Simulation summary

Q: What does r²SCAN+rVV10 give for Sr2NbSnO6 (C2/m) (remark: doubtful: it includes the strain energy of another functional's geometry)?
A: The ΔHf is -2.77 eV atom⁻¹.

Task: estimate the PBE result for monoclinic Y2O3.
Answer: ΔHf -3.57 eV atom⁻¹
As measured, Y2O3 (cubic, Ia-3) has a formation enthalpy of -455.4 kcal/mol (298 K).

Task: estimate the r2SCAN result for ScIn2GaO6 (P-6m2).
Answer: ΔHf -2.36 eV atom⁻¹

Q: What does PBE give for Mn5Al2B2C (R-3m)?
A: The ΔHf is -0.17 eV atom⁻¹.

Q: What does PBEsol give for CoRuAl2 (P4/mmm)?
A: The ΔHf is -0.62 eV atom⁻¹.

Task: estimate the PBE+U result for CrZn3Fe8O16 (C222).
Answer: ΔHf -1.74 eV atom⁻¹

Task: estimate the PBE result for Ta5Nb (Pmmm).
Answer: ΔHf 0.17 eV atom⁻¹

Q: What does PBE give for Pd6Si2Ge (P-6) (remark: doubtful: it includes the strain energy of another functional's geometry)?
A: The ΔHf is -0.63 eV atom⁻¹.

Q: What does LDA give for AuIn3 (P63/mmc) (remark: doubtful: it includes the strain energy of another functional's geometry)?
A: The ΔHf is -0.02 eV atom⁻¹.

Q: What does r2SCAN give for MgB (P6_3/mmc)?
A: The ΔHf is 0.24 eV atom⁻¹.

Q: What does PBE give for Lu2HgS4 (Fd-3m)?
A: The ΔHf is -1.52 eV atom⁻¹.

Task: estimate the PBE+U result for YSc2CrO6 (Cmc2_1).
Answer: ΔHf -3.48 eV atom⁻¹

Q: What does r2SCAN give for TiVO4 (I4_1md) (remark: doubtful: it includes the strain energy of another functional's geometry)?
A: The ΔHf is -2.96 eV atom⁻¹.

Q: What does r²SCAN+D3(BJ) give for covellite CuS?
A: The ΔHf is -0.33 eV atom⁻¹.
When it is measured, the formation enthalpy is -53.1 kJ/mol (298 K).

Task: estimate the SevenNet-0 (machine-learned potential) result for SrAgMnAs2 (I-4m2).
Answer: ΔHf -0.49 eV atom⁻¹

Task: estimate the MACE-MPA-0 (machine-learned potential) result for NbSnS3Se (P3m1) (remark: doubtful: it includes the strain energy of another functional's geometry).
Answer: ΔHf -0.58 eV atom⁻¹